Calculated properties

PtCoO2(01-12) on top of cubic GaN(110)
functional: r2SCAN+rVV10
remark: this method failed a lab check: work of separation
work of separation: 1.75 J m-2

RuO2(110)/orthorhombic BaTiO3(100)
functional: r2SCAN+rVV10 with HSE06 band edges
remark: this method failed a lab check: a barrier's change between two metals on one substrate
Schottky barrier height for electrons: 1.69 eV
Schottky barrier height for holes: 1.83 eV

Ti2AlN(0001) on top of Ba3V2O8(0001)
functional: r2SCAN+rVV10
shortest interatomic distance across the interface: 2.03 Å
interface dipole potential step ΔV: 4.36 eV

Tb on CdTe(110)
functional: r2SCAN
interfacial energy σ: -2.03 J m-2

FeCo(110) on top of rhombohedral MoS2(0001)
functional: r2SCAN+rVV10
remark: this method failed a lab check: work of separation
work of separation: 1.36 J m-2

Pnma Ir2Si(100) on P63/m Si3N4(10-10)
functional: r2SCAN+rVV10
remark: this method failed a lab check: work of separation
work of separation: 3.25 J m-2

hexagonal Si3N4(11-20) on top of SnO2(100)
functional: r2SCAN+rVV10
work of separation: 2.02 J m-2
shortest interatomic distance across the interface: 1.59 Å
interface dipole potential step ΔV: -0.01 eV

Bi2GeO5(100) on BaSrTi2O6(110) [perovskite (100)]
functional: r2SCAN+rVV10 with HSE06 band edges
valence-band edge of Bi2GeO5 above that of BaSrTi2O6: -0.44 eV

P-421m BaSe3(100) on Pm-3m Mg3NF3(100)
functional: r2SCAN+rVV10 with HSE06 band edges
valence-band edge of BaSe3 above that of Mg3NF3: 1.02 eV
conduction-band edge of BaSe3 above that of Mg3NF3: -2.60 eV

tetragonal HfO2(100) on In4Sn3O12(001)
functional: r2SCAN+rVV10 with HSE06 band edges
valence-band edge of HfO2 above that of In4Sn3O12: 0.72 eV
conduction-band edge of HfO2 above that of In4Sn3O12: 4.24 eV

HoRh(111)/RuAl2(001)
functional: r2SCAN+rVV10 with HSE06 band edges
remark: this method failed a lab check: a barrier's change between two metals on one substrate; 4f levels left out
Schottky barrier height for electrons: 0.97 eV
Schottky barrier height for holes: -0.38 eV

Ni4B3 contact on ZnS(110)
functional: r2SCAN
interfacial energy σ: 1.70 J m-2

Pt(001) on top of Ga2O3(010) (β-gallia structure)
functional: r2SCAN+rVV10 with HSE06 band edges
Schottky barrier height for electrons: 1.65 eV
lab value: Pt on Ga2O3 (β): Schottky barrier for electrons 1.58 eV (single crystal, (010) face, 300 K, internal photoemission)

amorphous SiO2/largely crystalline HfO2 with an oxide layer whose cations are 50% Lu and 50% Tl
functional: r2SCAN
remark: a learned potential made the glass
threshold-voltage change (ΔV_TH): -0.734 V
added thickness: 2.545 Å
formation energy per cation from the crystalline oxide: -0.198 eV

Mo3Si contact on Si(110)
functional: r2SCAN with HSE06 band edges
remark: this method failed its lab check
Schottky barrier height for electrons: 0.52 eV
Schottky barrier height for holes: 0.60 eV

In0.8125Al0.1875P/InAs0.75P0.25, pseudomorphic on In0.5625Al0.4375As(001)
functional: HSE06 with spin–orbit coupling
conduction-band edge of InAs0.75P0.25 above that of In0.8125Al0.1875P: -0.600 eV
valence-band edge of In0.8125Al0.1875P above that of InAs0.75P0.25: -0.472 eV
theoretical energy gap of In0.8125Al0.1875P: 1.640 eV
theoretical energy gap of InAs0.75P0.25: 0.568 eV